First-principles data

Formula	Symmetry	Case	Theory	Remark	Result
Cu3FeSe4	P-43m	neutral Se vacancy, 32-atom cell	DFT (r2SCAN)	-	DOS within ~0.4 eV of EF 0.461 states/eV per atom; spin polarization ratio near the Fermi energy 60.37 %; total magnetic moment per cell 12.02 Bohr magnetons; maximum local spin moment 3.154 Bohr magnetons
MoPt5Cu4	P4/mmm	-	HISS	-	DOS within ~0.4 eV of EF 0.429 states/eV per atom
Y4Cu2ZnGa	R-3m	Ge substituting for Ga, 1 in 4	r2SCAN+SOC	-	DOS within ~0.4 eV of EF 0.686 states/eV per atom
Hf2TiS2Se4	P-3m1	neutral Ti-on-Hf antisite, 36-atom cell	DFT (LDA)	doubtful: the average over energy may be far from the value at the Fermi level itself, and can even change the other way	DOS within ~0.4 eV of EF 0.280 states/eV per atom
Mg3Ga13	Amm2	neutral Mg vacancy (next to 10 Ga and 2 Mg), 32-atom cell	DFT (r2SCAN)	doubtful	DOS within ~0.4 eV of EF 0.387 states/eV per atom
Ba3FeTa2O9	P-3m1	neutral O vacancy (next to 2 Ta), 30-atom cell	MS0	-	DOS within ~0.4 eV of EF 0.199 states/eV per atom; spin polarization ratio near the Fermi energy -68.14 %; total magnetic moment per cell 7.099 Bohr magnetons; maximum local spin moment 3.574 Bohr magnetons
Mg7Au	Fm-3m	Pb substituting for Mg (next to 12 Mg), 1 in 56	DFT (r2SCAN)	doubtful	DOS within ~0.4 eV of EF 0.433 states/eV per atom
1T-PdSe2	-	neutral Pd-on-Se antisite, 27-atom cell	DFT (r2SCAN)	-	DOS within ~0.4 eV of EF 0.377 states/eV per atom
SrRuZnP	P4/nmm	neutral Zn vacancy, 32-atom cell	r2SCAN+rVV10	-	DOS within ~0.4 eV of EF 0.443 states/eV per atom
WCr2	Fd-3m	neutral W vacancy, 24-atom cell	DFT (r2SCAN)	-	DOS within ~0.4 eV of EF 0.971 states/eV per atom
MAX-phase Nb2GaC	-	substitutional Ti impurity at the Nb site, 1 in 16	OFR2	-	DOS within ~0.4 eV of EF 0.407 states/eV per atom
Ta2Si	I4/mcm	-	hybrid DFT (HSE06)	-	DOS within ~0.4 eV of EF 0.414 states/eV per atom
TaSi2	P3212	Pb substituting for Si, 1 in 18	r2SCAN+SOC	-	DOS within ~0.4 eV of EF 0.283 states/eV per atom
ZrFe5Ga7	C2	neutral Ga vacancy (next to 6 Fe, 7 Ga and 1 Zr), 26-atom cell	WC	-	DOS within ~0.4 eV of EF 0.608 states/eV per atom; spin polarization ratio near the Fermi energy -23.64 %; total magnetic moment per cell 17.8 Bohr magnetons; maximum local spin moment 2.230 Bohr magnetons
Mg2YPt9	P4/mmm	Ag substituting for Mg, 1 in 4	hybrid DFT (HSE06)	-	DOS within ~0.4 eV of EF 0.648 states/eV per atom
Y2Sc2BBr5	C2/m	-	rMS-RPBEl	-	DOS within ~0.4 eV of EF 0.384 states/eV per atom